Formula & System & Theory & Remark & Gibbs free energy change on adsorption (harmonic) at 200 °C and 10 Pa [eV] & Gibbs free energy change on adsorption (harmonic) at 300 °C and 10 Pa [eV] & Gibbs free energy change on adsorption (harmonic) at 400 °C and 10 Pa [eV] \\
\hline
adsorbed CH$_{3}$CHCH$_{2}$ on Si/Ti-terminated Ti$_{5}$Si$_{3}$(0001) & - & r2SCAN+rVV10//rev-vdW-DF2 & the same calculation in rev-vdW-DF2 missed its lab check on binding energies; run without spin, with rev-vdW-DF2's change with spin added; the program warned about an electronic state & -0.73 & -0.45 & -0.19 \\
AlFI2 adsorbed on Al-terminated Ni2Al3(10-11) & - & optB88-vdW//rev-vdW-DF2 & the same calculation in rev-vdW-DF2 missed its lab check on binding energies & -1.53 & -1.27 & -1.01 \\
cyclo[CH2CH2CH2CH2CHCH] adsorbed on Al/Ru-terminated RuAl(110) & - & r2SCAN+rVV10//rev-vdW-DF2 & the same calculation in rev-vdW-DF2 missed its lab check on binding energies; the slab's lower magnetic state isn't used & -0.16 & 0.10 & 0.35 \\
Ru(Me-amd)2(CO)2 adsorbed on Ru(0001) & Me-amd: N,N'-dimethylacetamidinate & r2SCAN+rVV10//rev-vdW-DF2 & the same calculation in rev-vdW-DF2 missed its lab check on binding energies & -3.53 & -3.10 & -2.68 \\
Mo(PhEt)2 adsorbed on Mo(111) & PhEt: ethylbenzene & rev-vdW-DF2 & this method missed its lab check on binding energies; an adsorbate's ring lies on the surface, and has nearly left its metal; some starts fell apart, so it may be short-lived & -1.36 & -1.07 & -0.78 \\
Al(dmap)Cl2 adsorbed on Al/Cu-terminated η2-CuAl(001) (axes b < c < a) & dmap: 1-dimethylamino-2-propoxide & optB88-vdW//rev-vdW-DF2 & the same calculation in rev-vdW-DF2 missed its lab check on binding energies & -0.65 & -0.36 & -0.07 \\
SiF2 adsorbed on Mo/Si-terminated tetragonal MoSi2(110) & - & rev-vdW-DF2 & this method missed its lab check on binding energies & -0.88 & -0.63 & -0.40 \\
SiI$_{3}$OCH$_{3}$ bound to the Si-terminated (210) face of HfSi (unit cell with b < c < a) & - & RPBE//rev-vdW-DF2 & the same calculation in rev-vdW-DF2 missed its lab check on binding energies; an adsorbate has partly split; some starts fell apart, so it may be short-lived & 0.10 & 0.36 & 0.62 \\
AlH$_{2}$(acac) adsorbate on Co(0001) & acac: acetylacetonate & optB88-vdW//rev-vdW-DF2 & the same calculation in rev-vdW-DF2 missed its lab check on binding energies; some starts fell apart, so it may be short-lived & -0.37 & -0.06 & 0.25 \\
CH3NCH2 adsorbed on Al-terminated NiAl(100) & - & RPBE//rev-vdW-DF2 & the same calculation in rev-vdW-DF2 missed its lab check on binding energies & -0.47 & -0.19 & 0.09 \\
AlH(CH$_{3}$)Cl on the (101) face of Al/Cu-terminated θ-CuAl$_{2}$ & - & RPBE//rev-vdW-DF2 & the same calculation in rev-vdW-DF2 missed its lab check on binding energies & 0.55 & 0.82 & 1.08 \\
CH3CH2CCH adsorbed on Co/Si-terminated CoSi2(110) & - & r2SCAN+rVV10//rev-vdW-DF2 & the same calculation in rev-vdW-DF2 missed its lab check on binding energies & -1.55 & -1.26 & -0.97 \\